Computed values

r2SCAN+rVV10 predicts that a surface O atom (bonded to H and Ti, and to Hf of the adsorbate; donating an H bond to O; 0.1 Å below the adsorbate-free surface's top heavy atom) beside the adsorbed product of the step O-H* + HfCl4 → O-HfCl3* + HCl on hydroxylated anatase TiO2(001), with 4.7 terminal OH per nm² (coverage 0.78 per nm²) (remark: the real surface's full reconstruction is left out; the product may have lower forms) has a d(O–H) of 0.99 Å, a d(O–Ti) of 1.91 Å, a substrate–adsorbate bond distance d(O–Hf) of 2.18 Å and a H···O hydrogen-bond length (as donor) of 1.79 Å.
r2SCAN with semicore states predicts that a Zn atom (bonded to 4 O at 1.87 to 2.28 Å) in a-In-Zn-O (cation ratio In:Zn = 1:3) (defect-free, quenched sample 4) (remark: such values missed their lab check; a learned potential made the glass) has a ⁶⁷Zn quadrupole coupling constant (C_Q) of 41.8 MHz.
r2SCAN ΔSCF on r2SCAN+rVV10 geometries gives an O atom (bonded to H and C; accepting an H bond from N, donating an H bond to O) of intact adsorbed hexafluoroacetylacetone (enol) on β-Si₃N₄(0001) surface with 6.0 NH₂ and 6.0 NH groups per nm² (coverage 0.67 per nm²) (remark: its lab check passed, but had no case like this; at best metastable, as a reacted form is lower) a binding energy E_b of the oxygen 1s level with respect to the vacuum level of the surface without adsorbates (calibrated to one measured line) of 536.02 eV.
HSE06 on r2SCAN geometries gives an O atom (bonded to 3 Ga; 3.03 Å from the defect) at interstitial H (charge -1; as a hydroxyl; nearest metals Ga at 2.6 Å, Zn at 2.7 Å, Ga at 3.1 Å, Ga at 3.2 Å and Ga at 3.3 Å) in a-Ga-Zn-O (cation ratio Ga:Zn = 5:1) (remark: such values missed their lab check; a learned potential made the glass; metals trap two of the electrons, and in HSE06 such forms are almost never as stable as charge +1; includes a lasting rearrangement of the glass) a ¹⁷O quadrupole coupling constant (C_Q) of 4.58 MHz.
r2SCAN gives an O atom (bonded to 4 In; 3.18 Å from the defect) at an O vacancy holding one H (charge -1; as H on metal; the missing O was bonded to 1 In and 2 Zn; nearest metals Zn at 1.9 Å, In at 2.2 Å, Zn at 2.4 Å, Ga at 3.0 Å and Zn at 3.5 Å) in InGaZnO₄ with an amorphous structure (remark: such values missed their lab check; a learned potential made the glass; metals trap two of the electrons, and in HSE06 such forms are almost never as stable as charge +1) a ¹⁷O quadrupole coupling constant (C_Q) of 3.98 MHz and a quadrupolar asymmetry parameter η_Q of 0.38.
HSE06-D3(BJ)//r2SCAN+rVV10 gives the etch step (*Si)SiH2Cl → *SiH + SiHCl(g) (SiHCl leaving) on Si(111) with one H bonded to every outermost Si atom (1.15 nm² cell) (remark: r2SCAN+rVV10 missed its lab check on barriers; the products lie above the transition state; the saddle covers only part of the step) an activation energy of 1.83 eV and a maximum energy climb along the path through desorption, from any state to a later one of 2.64 eV.
PW6B95-D3(BJ)//ωB97X-D3(BJ) gives an intermediate of the gas-phase ligand exchange Ru(EtCp)(dmpd) + AlH3 → RuH(dmpd) + AlH2(EtCp) (singlet, with both the old and the new bonds; dmpd: 2,4-dimethylpentadienyl) (remark: not checked against measurements) an enthalpy at 298 K with respect to the infinitely separated reactants of -52.9 kJ/mol.
r2SCAN+rVV10 gives the reaction Zn* + 2 F* + 2 Si(CH3)3(OCH3)(g) → Zn vacancy + Zn(OCH3)2(g) + 2 SiF(CH3)3(g) at a top Zn atom (originally bonded to 5 F) on ZnF2(110) (1.65 nm² cell) (remark: this method missed its lab check on which materials etch) an overall reaction energy, normalised to the number of atoms removed of 3.71 eV.
ωB97X-D3(BJ) gives the gas-phase ligand exchange MoCp(CO)2(NO) + AlCl3 → MoCl(CO)2(NO) + AlCpCl2 a r(Mo–Cl) for the bond formed in the first product of 2.31 Å, a Mo–Cl Mayer bond order in the first product (new bond) of 0.88, a first product's Hirshfeld charge on molybdenum of 0.47 e, an Al–C internuclear separation for the new bond in the second-listed product of 2.19 Å, a Mayer bond order of the second product's new aluminum–carbon bond of 2.18 and a partial atomic charge of aluminum in the second product (Hirshfeld method) of 0.46 e.
ωB97M-V//ωB97X-D3(BJ) gives the gas-phase dissociation W(iPr)F5 → WF5 + iPr (remark: not checked against measurements) a D_0 of 1.77 eV.
RPBE//rev-vdW-DF2 gives SiI₂_ads on molybdenum (111) (remark: the same calculation in rev-vdW-DF2 missed its lab check) a surface binding energy of the adsorbate, E_b (negative if bound) of -3.11 eV and a formation energy E_f with respect to gaseous HI, SiH₄ and H₂ of -3.14 eV.
r2SCAN+rVV10 gives the reaction O-H* + Si3H8 → O-SiH2(SiH3)* + SiH4 on amorphous SiO2 with 4.1 OH per nm² (1.45 nm² cell) (remark: one patch of a glass that a learned potential made; the slab has a lower form) a length of the new Si-O bond in the product of 1.64 Å.
RPBE//rev-vdW-DF2 predicts that the C₂H₅ adsorbate on the Al/Co-terminated CoAl(110) facet (remark: the same calculation in rev-vdW-DF2 missed its lab check) has a formation energy relative to CH₄(g) and H₂(g) of 1.75 eV.
r2SCAN gives a defect pair of Si replacing Hf and Ta replacing Hf in monoclinic HfO₂ (charge +1, C1 symmetry, local vibrational mode: the 2nd highest of 2, mainly a stretch of O-Si) (remark: its lab check passed, but had no case like this; may lie within the host's longitudinal optical band) a Δω_harm (²⁸Si→³⁰Si at defect Si) of -6.7 cm^-1 and a change in harmonic vibrational frequency on ¹⁸O labelling of one ¹⁶O lying 1.66 Å from the Si of the defect of -26.7 cm^-1.
ωB97M-V//ωB97X-D3(BJ) gives the gas-phase dissociation GeMeI⁻ → GeI⁻ + CH3 (remark: not checked against measurements) a ΔE of dissociation at 0 K of 2.44 eV.
r2SCAN+rVV10//rev-vdW-DF2 predicts that the reaction Ti(HI)(NH)I3* → Ti(NH)I3* + HI* on N/Ti-terminated TiN(100) (remark: this method puts whole depositions too far uphill) has a ΔE of reaction with adsorbates at infinite separation of -0.13 eV.
r2SCAN+rVV10 on r2SCAN geometries predicts that (100) cleavage of Al₃Sc [#221] (L12 structure, cut between atomic planes 2.04 Å apart, with Al and Sc outermost on one side and Al on the other) (remark: not checked against measurements) has an ideal work of separation to form two surfaces relaxed with (1×1) periodicity of 3.20 J/m^2, an ideal work of separation W_sep to create two unrelaxed surfaces of 3.23 J/m^2 and an ideal cleavage strength (rigid separation, estimated at the opening where the r2SCAN stress peaks) of 22.1 GPa.
r2SCAN+rVV10 predicts that a shorted capacitor of wurtzite Al0.67Sc0.33N (0001) between Ru-ended RuAl(001) electrodes (8 cation planes thick, ordered alloy with zigzag chains of the rarer cation, CsCl-type RuAl strained to fit the film, abrupt single-domain model, planes counted from the interface that the polarization points away from) (remark: not checked against measurements; the electrode is strained by up to 5.5%) has an avg. cation Bader charge, cation plane no. 1 of 2.20 e, an avg. cation Bader charge, cation plane no. 2 of 2.23 e, an avg. cation Bader charge, cation plane no. 3 of 2.23 e, an avg. cation Bader charge, cation plane no. 4 of 2.22 e, an avg. cation Bader charge, cation plane no. 5 of 2.23 e and an avg. cation Bader charge, cation plane no. 6 of 2.22 e.
r2SCAN gives wurtzite AlN co-doped with Mg (8.33% of cation sites) and Si (8.33% of cation sites) ((0001) film at +1% biaxial strain, one quasi-random Al40Mg4Si4N48 cell) (remark: the same calculation in r2SCAN+rVV10 missed its lab check) a kt² of 8.6 %.
HSE06 + Boltzmann transport with a constant mean free path gives Pt₃Sb [#139] (r2SCAN structure) (remark: the same calculation in r2SCAN missed its lab check; so anisotropic that a polycrystal's value can lie far from the mean) an ordinary Hall coefficient R_0 at 295 K in a weak field parallel to a (negative for electron-like carriers) of 19.9 ×10⁻¹⁰ m³/C, a low-field ordinary R_H (295 K, H ∥ c) of 9.07 ×10⁻¹⁰ m³/C and an orientationally averaged weak-field ordinary Hall coefficient at 295 K of 16.3 ×10⁻¹⁰ m³/C.
B2GP-PLYP-D3(BJ)//ωB97X-D3(BJ) predicts that the gas-phase dissociative electron attachment e⁻ + TaF5 → TaF4 + F⁻ (remark: not checked against measurements) has a 0 K thermochemical limit for the reaction of 2.67 eV.
LAK + Boltzmann transport predicts that B20 PtAl(110)-Al surface, clean and flat (cut with its top layer 0.65 Å above the next (Al/Pt) layer, primitive surface cell) (remark: the same calculation in r2SCAN missed its lab check on pure metals; leaves out conduction by topological surface states) has a non-specularity 1 − p of electron scattering (0 if specular) of 0.320, an excess resistivity × film thickness per surface, thick-film limit, mean over current directions of 22.82 μΩ cm nm, a (ρ − ρ_bulk)·d per surface of a thick film, current parallel to [001] of 19.43 μΩ cm nm, a (ρ − ρ_bulk)·d per surface of a thick film, current parallel to [11̄0] of 26.21 μΩ cm nm, a surface diffuseness 1 − p of the unrelaxed structure (0 = fully specular) of 0.318 and a resistivity increase due to surface scattering times film thickness, per surface, for thick films with specularity set to zero of 71.34 μΩ cm nm.
B2GP-PLYP-D3(BJ)//ωB97X-D3(BJ) gives dissociative ionization of gaseous CF₃COOH into CF₂C(O)OH + F⁺ + 2 e⁻ by electron impact (parent molecule: trifluoroacetic acid) (remark: this method's mean absolute error is over its lab check's limit) a 0 K thermochemical limit for the reaction of 22.33 eV.
ωB97M-V//ωB97X-D3(BJ) gives the gas-phase dissociation AlMe(Me-amd)⁺ → AlMe⁺ + Me-amd (Me-amd: N,N'-dimethylacetamidinato) (remark: not checked against measurements) a ΔE of dissociation at 0 K of 6.18 eV.
optB88-vdW//rev-vdW-DF2 predicts that the reaction IrCl(CO)3(g) + SiHCl3(g) + 3/2 H2(g) → IrSi(s) + 3 CO(g) + 4 HCl(g) (remark: this method missed its lab check, putting depositions too far uphill) has an electronic energy of reaction of 3.07 eV, a Gibbs reaction energy at 200 °C, all gases at 1 bar each of 0.61 eV, a Gibbs reaction energy at 300 °C, all gases at 1 bar each of 0.14 eV and a Gibbs reaction energy at 400 °C, all gases at 1 bar each of -0.33 eV.
r2SCAN gives polar orthorhombic (Pca21) HfO2 with Ti on 6.25% of the cation sites ((001) film at -2% biaxial strain, one quasi-random Hf30Ti2O64 cell, single domain, axis 1 the long one and 3 along the polarization as counted from fluorite) (remark: not checked against measurements) an elastic constant C44 of 99 GPa, an elastic constant C55 of 103 GPa and an elastic constant C66 of 154 GPa.
RPBE//rev-vdW-DF2 gives Al(CH3)3 adsorbed on Al-terminated θ-CuAl2(001) precovered with 1.6 dmap per nm² (1.83 nm² cell, dmap: 1-dimethylamino-2-propoxide) (remark: the same calculation in rev-vdW-DF2 missed its lab check on clean surfaces) a surface binding energy of the adsorbate, E_b (negative if bound) of 0.27 eV.
r2SCAN gives a Ga atom (bonded to 5 O; 3.58 Å from the defect) at an O vacancy holding one H (charge +1; as H on metal; the missing O was bonded to 1 In and 2 Ga; nearest metals Ga at 1.8 Å, Ga at 2.2 Å, In at 2.5 Å, Ga at 2.8 Å and In at 3.6 Å) in amorphous In-Ga oxide (In:Ga = 1:1) (remark: not checked against measurements; a learned potential made the glass; without the cell's charged background, about 0.2 eV higher per unit of positive charge; with the core hole its sign may differ) an initial-state Ga 1s binding energy relative to the average for gallium in the defect-free film of -0.30 eV and an initial-state contribution to the Ga 1s binding energy shift, referenced to the same atom with no defect present of -0.02 eV.
HSE06 ΔSCF on r2SCAN+rVV10 geometries predicts that a Si atom (bonded to 3 C and Cl) of intact adsorbed SiMe3Cl on bare, unpassivated (1̄11) surface of the monoclinic polymorph of ZrO₂ (coverage 0.75 per nm²) (remark: its lab check passed, but had no case like this; at best metastable, as a reacted form is lower) has a binding energy E_b of the silicon 2p3/2 level with respect to the vacuum level of the surface without adsorbates (calibrated to one measured line) of 106.85 eV.
ωB97M(2)//PBE0-D3(BJ) predicts that the gas-phase reaction BH2N(C(CH3)(NCH(CH3)2))(CH(CH3)2) → CH3CH(CH3)NC(CH3)NC(CH3)CH3 + BH3 (remark: not checked against measurements) has a reaction enthalpy Δ_rH at T = 298 K of 234.4 kJ/mol.
r2SCAN gives an In atom (neighbours O at 2.13, 2.16, 2.17, 2.17 and 2.64 Å; H at 1.80 Å; nearest metal In at 3.22 Å; 1.8 Å from the defect) at interstitial H (charge -1; as H on metal; nearest metals In at 1.8 Å, In at 1.8 Å, In at 3.2 Å, In at 3.3 Å and In at 3.5 Å) in non-crystalline In–Ga–Zn oxide with [In]:[Ga]:[Zn] = 10:1:1 (remark: not checked against measurements; a learned potential made the glass; usually not the lowest form at this charge; includes a lasting rearrangement of the glass; without the cell's charged background, about 0.2 eV higher per unit of positive charge; with the core hole its sign may differ) an initial-state In 1s binding energy relative to the average for indium in the defect-free film of 0.20 eV and an initial-state contribution to the In 1s binding energy shift, referenced to the same atom with no defect present of -0.07 eV.
r2SCAN-D4//ωB97X-D3(BJ) gives F-atom loss on electron ionization of gaseous CF₃OCHF₂ (products: CHF₂OCF₂⁺ + F + 2 e⁻) (parent molecule: difluoromethyl trifluoromethyl ether) a 0 K thermochemical limit for the reaction of 13.11 eV.